Calculated properties

ScInBi2O6 (space group R3), +2.25% shear strain between [0001] and [11-20] by HSE03 -> theoretical smallest direct gap 4.161 eV
GeMg2O4Zn (space group R3m) by DFT-HSE06 -> theoretical smallest direct gap 3.220 eV
PbSSeSn (space group Pm), (001) plane strained biaxially by -2% by rev-vdW-DF2 -> theoretical smallest direct gap 0.791 eV
Zn4HfGeSi2N8 (space group P1) by DFT-PBE -> theoretical smallest direct gap 2.725 eV